First-principles data

In2HfSiO7 [Cm]; DFT-PBEsol (remark: doubtful: the cell and its end members may not have kept one structure); alloy formation enthalpy from the C2/m parent compounds In2Hf2O7 and In2Si2O7 1.922 meV atom⁻¹